DFT-r2SCAN predicts that SnGe3(001) surface [Cmcm] (4.2 Å film with H-terminated surfaces) has an ionization potential (IP) of 5.03 eV.
DFT-PBEsol gives InAl2As2Sb(100) surface [I-4m2] (slab thickness = 4.2 Å) an ionization potential (IP) of 5.11 eV.
DFT-HSE06 predicts that the (100) surface of mercuric sulfide (HgS) [Pmmn] (slab thickness = 8.4 Å) has an ionization potential (IP) of 6.30 eV. In the lab, HgS (phase not stated) shows an ionisation energy of 5.9 eV (photoelectric threshold).
MS0 gives K2TiBr4I2(001) surface [C2/m] (slab thickness = 12.5 Å) an ionization potential (IP) of 6.29 eV.
DFT-r2SCAN gives the (11-20) surface of InGaF6 [R-3] (12.9 Å film) an ionization potential (IP) of 10.12 eV.
r²SCAN+D3(BJ)-ATM predicts that BeZn3S2Se2(11-20) surface [R3m] (slab thickness = 7.6 Å) has an ionization potential (IP) of 6.25 eV.
DFT-PBEsol predicts that Ge2Si2C(010) surface [Cm] (slab thickness = 3.6 Å) has an ionization potential (IP) of 4.86 eV.
DFT (LDA) gives Pb3CdSSe3(010) surface [Cm] (slab thickness = 6.3 Å) an ionization potential (IP) of 4.83 eV.
SCAN+rVV10 predicts that BaCaCdAsBi(010) surface [Cmc21] (slab thickness = 9.3 Å) has an ionization potential (IP) of 2.44 eV.
DFT-PBEsol predicts that MgH2OCl2(100) surface [Pnma] (slab thickness = 8.8 Å) has an ionization potential (IP) of 7.33 eV.
TM gives the (11-20) surface of KTO (KTaO3) [R-3] (slab thickness = 8.1 Å) an ionization potential (IP) of 6.36 eV.
r²SCAN+rVV10+SOC gives the (001) surface of thallium astatide (TlAt) [Fm-3m] (slab thickness = 3.5 Å) an ionization potential (IP) of 4.66 eV.
MGGAC predicts that a sheet of SnZrBr6 [C2/m] (1 ML) has an ionization potential (IP) of 6.68 eV.
DFT-HSE06 gives the (001) surface of lanthanum vanadate (LaVO4) [I41/a] (slab thickness = 14.8 Å) an ionization potential (IP) of 7.82 eV.
HISS gives InGa2AlP4(11-20) surface [P3m1] (slab thickness = 3.9 Å) an ionization potential (IP) of 6.53 eV.
DFT-r2SCAN predicts that Cd2In2O5(11-20) surface [R3m] (slab thickness = 5.3 Å) has an ionization potential (IP) of 5.55 eV.